Computed values

The etch step (*CH2)SiF2(CH3) + HF(g) → *CH3 + SiF3(CH3)(g) (HF breaking the last Si-C back bond) on low-cristobalite SiO₂(101) carrying 4.9 single silanol (≡Si–OH) sites per nm² (1.63 nm² cell) was studied in HSE06-D3(BJ)//r²SCAN+rVV10 with a ωB97M-V cluster correction (remark: r2SCAN+rVV10 missed its lab check on barriers), where its E(TS) − E(adsorbed reactants) equals 2.01 eV, its energy of the transition state with respect to the infinitely separated reactants equals 1.41 eV and its reverse activation energy relative to the adsorbed products equals 2.88 eV.
Within rev-vdW-DF2//r²SCAN+rVV10, the etch step (*Si)2SiBr2 + HBr(g) → (*Si)SiBr3 + *SiH (HBr breaking the Si-Si back bond; once the site has reacted with 1 HBr) on Si(111) whose top-layer Si atoms each carry one Br (1.15 nm² cell) (remark: r2SCAN+rVV10 missed its lab check on barriers; a barrierless path may exist; a higher saddle may lie on the way; includes the strain of a crowded layer; other bonds change too; the saddle covers only a later part of the step) is found to have a forward activation barrier starting from the adsorbed reactant of 0.14 eV, an E_TS − E_separated reactants of -0.09 eV and an overall activation energy, taken as the largest climb from any state to a later one of 0.14 eV.